According to PBEsol ΔSCF on r2SCAN+rVV10 geometries, a surface Al atom (bonded to 4 N; level with the adsorbate-free surface's top heavy atom) beside reacted F2 (split into 2 × F (on Al)) on bare AlN(10-10) (coverage 1.08 per nm²) (remark: its lab check passed, but had no case like this; its calibration, in a metal, may not carry over; other products may be lower) has a BE(Al 2p3/2) relative to E_vac of the surface prior to adsorption (single-line experimental calibration) of 77.79 eV.
At the PBEsol ΔSCF on r2SCAN+rVV10 geometries level, a surface Al atom (bonded to 9 Al, and to Cl of the adsorbate; 0.1 Å above the adsorbate-free surface's top heavy atom) beside the adsorbed product of the step BCl3 → BCl2* + Cl* on Al(111) (clean surface) (coverage 0.91 per nm²) (remark: its lab check passed, but had no case like this; the product may have lower forms) shows an E_B(Al 2p3/2) (E_F = 0, calibrated to one experimental line) of 73.09 eV and an Al 2p3/2 BE shift from the substrate signal of 0.44 eV.